Computed values

ZrVO4 (Cmmm) by r²SCAN+U => calculated least direct gap 1.36 eV
Cs2CoMnS4 (Imm2) by r2SCAN meta-GGA => volume 29.1 Å³ per atom
Cs2AgCrCl6 (P-3m1) by r²SCAN+rVV10 => largest atomic moment 2.72 μB, magnetisation 0.00 T, lead of parallel spins over the best other order -1 meV per magnetic atom
CuBe2AlSe4 (Pmn21) by HSE06 hybrid DFT => volume 19.4 Å³ per atom
KLaSiS4 (P21) by HSE06 hybrid DFT => calculated least direct gap 3.83 eV
SrRh3Cu2 (P6/mmm) by r2SCAN meta-GGA => volume 16.7 Å³ per atom
CsAu (Pnma) by r²SCAN+rVV10 => magnetic moment 0.00 μB per atom
CoSi2O5 (Cccm) by r²SCAN+U => calculated least direct gap 3.99 eV
SrPbHf2O6 (Imm2) by r²SCAN+rVV10 => formation energy -3.28 eV per atom
quadruple perovskite CaCu3V4O12 by r2SCAN meta-GGA => lowest plasma frequency of any direction 2.03 eV, highest plasma frequency of any direction 2.03 eV, root-mean-square Fermi velocity 2.26 10⁵ m/s, resistivity times mean free path 30.9 10⁻¹⁶ Ω m², resistivity times mean free path, along the best axis 30.9 10⁻¹⁶ Ω m², resistivity times mean free path, along the worst axis 30.9 10⁻¹⁶ Ω m²
PuNi3-type YNi3 by GGA-PBE => magnetic moment 0.08 μB per atom; vs experiment: saturation moment per atom 0.04 μB
CsSbS2 (Pbcn) by r²SCAN+rVV10 => magnetic moment 0.00 μB per atom
TiFeSi (Ima2) by GGA-PBE => density 5.63 g/cm³, energy above competing phases -19 meV/atom, cohesive energy 5.66 eV/atom, states at Fermi level 0.39 per eV per atom; vs experiment: density 5.51 g/cm³ (ordered Fe2P-type superstructure, orthorhombic, X-ray density)
Ba2ScTaS6 (P-3m1) by HSE06 hybrid DFT => calculated least direct gap 0.59 eV
Ba2PaHfO6 (Fm-3m) by GGA-PBE => density 7.85 g/cm³, energy above competing phases 55 meV/atom, cohesive energy 6.82 eV/atom, states at Fermi level 0.26 per eV per atom
Ce2O2S (P-3m1) by r2SCAN meta-GGA => density 6.01 g/cm³, energy above competing phases -102 meV/atom, cohesive energy 6.70 eV/atom; vs experiment: density 6 g/cm³ (293 K)